| compound | symmetry | system | method | calculated energy band gap [eV] |
|---|---|---|---|---|
| H2CdF4 | C2/m | at 5 GPa | DSH | 10.4 |